DFT results

Calculations on a sheet of HfSn₄SSe₉ (Cm, No. 8) (layer count 1) with r²SCAN+D3(BJ)-ATM+SOC (remark: doubtful: it includes the strain energy of another functional's geometry) yield a ΔH_f of -0.58 eV per atom. With vdW-DF2, we obtain for Hf_Pd× (site 2 of 4) in Hf₂Pd₉Bi (P4/mmm, No. 123) (calculated in a cell of 24 atoms) a near-Fermi-level density of states (DOS, window half-width ≈ 0.4 eV) of 0.633 states/eV per atom. Calculations on a (001) slab of Mn₄CuS₈ (F4̄3m, No. 216) (film 9.2 angstroms in thickness) with DFT-HSE06 (remark: not the ground state; doubtful: it includes the strain energy of another functional's geometry) yield a specific surface energy of 0.23 J m⁻². Calculations on Ca_Bi× (next to 6 Bi, 4 Ca and 2 In) in Ca₂InBi₅ (I4/mmm, No. 139) (relative to the pure elements, supercell of 32 atoms) with AM05 (remark: doubtful: it includes the strain energy of another functional's geometry) yield a formation enthalpy of -0.58 eV.